compound & symmetry & functional & result \\
\hline
HfZn$_{3}$ & Pm$\bar{3}$m, No. 221 & DFT-LDA & elastic tensor component C$_{44}$ 86.45 GPa; Poisson's ratio (Hill) 0.315; aggregate compressional wave velocity V$_{P}$ 4.398 km s⁻¹; polycrystalline transverse sound velocity 2.288 km s⁻¹; Debye temperature from elastic constants 307.8 K \\
MgRh$_{2}$Si & P4/mmm, No. 123 & MACE-MPA-0 (machine-learned potential) & elastic tensor component C$_{44}$ 65.81 GPa; Poisson's ratio (Hill) 0.320; aggregate compressional wave velocity V$_{P}$ 5.627 km s⁻¹; polycrystalline transverse sound velocity 2.896 km s⁻¹; Debye temperature from elastic constants 402.6 K \\
GaIn$_{6}$P$_{2}$As$_{5}$ & R3m, No. 160 & PET-OMat-S (machine-learned potential) & elastic tensor component C$_{44}$ 24.85 GPa; Poisson's ratio (Hill) 0.274; Vickers hardness predicted by an empirical model 4.211 GPa; aggregate compressional wave velocity V$_{P}$ 4.197 km s⁻¹; polycrystalline transverse sound velocity 2.342 km s⁻¹; Debye temperature from elastic constants 256.0 K \\
NaGaVO$_{4}$ & I$\bar{4}$, No. 82 & MACE-MPA-0 (machine-learned potential) & elastic tensor component C$_{44}$ 23.39 GPa; Poisson's ratio (Hill) 0.316; aggregate compressional wave velocity V$_{P}$ 4.685 km s⁻¹; polycrystalline transverse sound velocity 2.428 km s⁻¹; Debye temperature from elastic constants 321.2 K \\
TiSiO$_{4}$ & I4$_{1}$/amd, No. 141 & PET-OMAD-S (machine-learned potential) & elastic tensor component C$_{44}$ 106.5 GPa; highest zone-center phonon frequency of the computed cell 1004 cm⁻¹; Poisson's ratio (Hill) 0.304; aggregate compressional wave velocity V$_{P}$ 9.549 km s⁻¹; polycrystalline transverse sound velocity 5.067 km s⁻¹; Debye temperature from elastic constants 791.2 K \\
AuSiAs & R3m & PET-OMat-S (machine-learned potential) & elastic tensor component C$_{44}$ 11.52 GPa; Poisson's ratio (Hill) 0.302 \\
ordered In$_{0.8}$Ga$_{0.2}$As & I$\bar{4}$, No. 82 & PET-MAD-S 1.6 (machine-learned potential) & elastic tensor component C$_{44}$ 37.79 GPa; Poisson's ratio (Hill) 0.288; Vickers hardness predicted by an empirical model 4.208 GPa; aggregate compressional wave velocity V$_{P}$ 4.120 km s⁻¹; polycrystalline transverse sound velocity 2.248 km s⁻¹; Debye temperature from elastic constants 248.2 K \\
CdSnPAs & R3m, No. 160 & PET-OMAD-S (machine-learned potential) & elastic tensor component C$_{44}$ 14.54 GPa; Poisson's ratio (Hill) 0.329; aggregate compressional wave velocity V$_{P}$ 3.897 km s⁻¹; polycrystalline transverse sound velocity 1.966 km s⁻¹; Debye temperature from elastic constants 219.6 K \\
WCoAl$_{5}$ & P4/mmm, No. 123 & PET-OMat-S (machine-learned potential) & elastic tensor component C$_{44}$ 76.83 GPa; Poisson's ratio (Hill) 0.292; aggregate compressional wave velocity V$_{P}$ 6.122 km s⁻¹; polycrystalline transverse sound velocity 3.317 km s⁻¹; Debye temperature from elastic constants 446.6 K \\
ZrPdGe & P$\bar{6}$2m, No. 189 & MACE-MPA-0 (machine-learned potential) & elastic tensor component C$_{44}$ 103.0 GPa; Poisson's ratio (Hill) 0.290; aggregate compressional wave velocity V$_{P}$ 5.205 km s⁻¹; polycrystalline transverse sound velocity 2.830 km s⁻¹; Debye temperature from elastic constants 362.8 K \\
SrHOI & P6$_{3}$mc, No. 186 & SevenNet-0 (machine-learned potential) & elastic tensor component C$_{44}$ 8.28 GPa; Poisson's ratio (Hill) 0.316; aggregate compressional wave velocity V$_{P}$ 3.451 km s⁻¹; polycrystalline transverse sound velocity 1.789 km s⁻¹; Debye temperature from elastic constants 208.2 K \\
Mg$_{2}$PdH$_{4}$ & I4/mmm, No. 139 & MACE-MPA-0 (machine-learned potential) & elastic tensor component C$_{44}$ 27.01 GPa; Poisson's ratio (Hill) 0.283; aggregate compressional wave velocity V$_{P}$ 5.402 km s⁻¹; polycrystalline transverse sound velocity 2.972 km s⁻¹; Debye temperature from elastic constants 472.3 K \\
Ta$_{2}$GaC & R3m, No. 160 & PET-OMAD-S (machine-learned potential) & elastic tensor component C$_{44}$ 126.9 GPa; Poisson's ratio (Hill) 0.268; aggregate compressional wave velocity V$_{P}$ 5.038 km s⁻¹; polycrystalline transverse sound velocity 2.835 km s⁻¹; Debye temperature from elastic constants 389.9 K \\
BaLaTe$_{2}$ & P4/mmm, No. 123 & MACE-MPA-0 (machine-learned potential) & elastic tensor component C$_{44}$ 14.55 GPa; Poisson's ratio (Hill) 0.266; aggregate compressional wave velocity V$_{P}$ 3.575 km s⁻¹; polycrystalline transverse sound velocity 2.018 km s⁻¹; Debye temperature from elastic constants 198.2 K \\
RbAsTe2 & R3m & PET-OMAD-S (machine-learned potential) & elastic tensor component C$_{44}$ 17.82 GPa; Poisson's ratio (Hill) 0.284; aggregate compressional wave velocity V$_{P}$ 3.041 km s⁻¹; polycrystalline transverse sound velocity 1.669 km s⁻¹; Debye temperature from elastic constants 172.6 K \\
HfLiNi & I4mm, No. 107 & PET-OMat-S (machine-learned potential) & elastic tensor component C$_{44}$ 27.88 GPa; Poisson's ratio (Hill) 0.308; aggregate compressional wave velocity V$_{P}$ 3.757 km s⁻¹; polycrystalline transverse sound velocity 1.980 km s⁻¹; Debye temperature from elastic constants 266.3 K \\